First-principles data

1. cubic HgLi3 in No. 221, on the lattice of Ag3Hg: DFT (PBEsol) mean nearest-neighbor separation 2.920 Å, average of the 12 shortest interatomic distances from the Li site 2.920 Å
2. monoclinic Sc4O3S3 in No. 10: SevenNet-0 (machine-learned potential) formation energy per atom -2.48 eV per atom
3. cubic NbPbO3 in No. 221: TPSS near-Fermi-level density of states (DOS, window half-width ≈ 0.2 eV) 0.401 states/eV per atom
4. hexagonal Al2BN3 in No. 186: DFT (PBE) (remark: doubtful: it includes the strain energy of another functional's geometry) formation energy per atom -1.02 eV per atom
5. SmLa in R-3m: SevenNet-0 (machine-learned potential) cell volume per atom 35.6 Å³ per atom
6. tetragonal GaInTl2Se4 in No. 121: MACE-MPA-0 (machine-learned potential) formation energy per atom -0.56 eV per atom
7. monoclinic Cu2Co3 in No. 12, -0.8% biaxial strain in the (100) plane: MEAM (force field) cell volume per atom 11.5 Å³ per atom
8. Sn5Bi3 in R3m: DFT-LDA theoretical bandgap energy 0.00 eV
9. rhombohedral Fe3CrO6 in No. 146: DFT (PBE) maximum site-projected spin moment 3.661 μB
10. CdZnGe2O6 in R3: GW (G0W0 from PBE) theoretical minimum direct band gap 3.683 eV
11. TlBiSe2 in R-3m, at 3 GPa: LAK CBM effective mass 0.16 m_0
12. YIn3O6 in R3: HSE06@PBE theoretical minimum direct band gap 3.581 eV